We ran revPBE on the (001) orthorhombic W2MoSi6 surface (space group Fmmm) (6.8-Å-thick slab) (remark: doubtful: it includes the strain energy of another functional's geometry) and found that its E_surf is 2.24 J/m².
When the (110) surface of CrB4 (space group Immm) (9.7 Å film) is calculated with PBEsol, the DOS near EF (about ±0.2 eV) is 0.324 states/eV per atom.
We ran PBE on the (110) surface of Ga2Al2PN3 (space group Fmm2) (9.5 Å film) and found that its computed Eg^dir is 1.013 eV.
When the neutral O_i defect in AlB2-type YB2 (24-site supercell, μ_Y at the Y-rich limit) is calculated with PBEsol, the E_form is -2.28 eV.
We ran LDA on the (11-20) rhombohedral ordered Hg0.8Zn0.2Te surface (space group R3m) (4.5-Å-thick slab) and found that its IP is 5.31 eV.
When monoclinic ordered Hf0.5Zr0.5Se2 (space group C2/m) is calculated with PBE+D3(BJ), the average volume per atom is 24.3 Å3/atom.
We ran PBE on the (10-11) hexagonal GeSb2Te4 surface (3.7-Å-thick slab) and found that its work function is 4.88 eV.
When tetragonal Mg5ZnO6 (space group P-4m2) is calculated with r2SCAN (remark: doubtful: it includes the strain energy of another functional's geometry), the alloy formation enthalpy from the Pm-3n parent compounds MgO and ZnO is -3.037 meV per atom.
We ran PBEsol on brookite TiO2 (space group Pbca) and found that its E_form is -3.10 eV/atom. As measured, TiO2 (Pbca) has a formation enthalpy of -941.8 kJ/mol (brookite, 298 K).
We ran HSE06@PBE on the Mg_Zn defect (site 3 of 3) in tetragonal ordered ZnGe0.25Si0.75N2 (space group P-4) (substituted fraction x = 1/8) and found that its computed largest spacing between adjacent energy levels near the Fermi level is 4.491 eV and its computed HOMO-LUMO gap is 4.491 eV.
When triclinic ordered Si0.5Ge1.5N2O (space group P1) is calculated with LDA (remark: doubtful), the orientationally averaged effective hole mass (harmonic average) is 2.268 m0.
We ran PBEsol on monoclinic CsSrBr3 (space group Cm) and found that its mass density is 3.685 g/cc, its average nearest-neighbor distance ⟨dNN⟩ is 3.122 angstrom, its unit-cell parameter a is 8.371 angstrom, its b-axis length is 8.350 angstrom, its lattice parameter c is 5.934 angstrom and its conventional unit-cell parameter β is 90.62 deg.
When the (10-10) trigonal PtZnSn2 surface (space group P-3m1) (3.8-Å-thick slab) is calculated with PET-OMAD-S (machine-learned potential), the E_surf is 0.77 J/m².
We ran PBE on the (11-20) rhombohedral ZnHfO3 surface (space group R3c) (10.6-Å-thick slab) and found that its electron affinity χ is 3.40 eV.
We ran MEAM (force field) on the (110) orthorhombic MnCo2Ni surface (space group Pmm2) (6.1-Å-thick slab) and found that its E_surf is 1.65 J/m².
We ran SevenNet-l3i5 (machine-learned potential) on the Ni_Pd defect in orthorhombic PtPdSi2 (space group Pmn2_1) (substituted fraction x = 1/8) and found that its substitution energy is 0.16 eV.